We ran DFT-PBEsol on hexagonal Al1 Sn1 Sr1 [P63/mmc, No. 194] and found that its C33 is 49.52 GPa, its C44 is 37.64 GPa, its Poisson's ratio from the Hill-averaged bulk and shear moduli is 0.202, its longitudinal wave speed c_L in a polycrystal is 4.287 km/s, its polycrystalline transverse sound velocity is 2.619 km/s and its Debye temperature Θ_D from the average sound velocity is 284.6 K.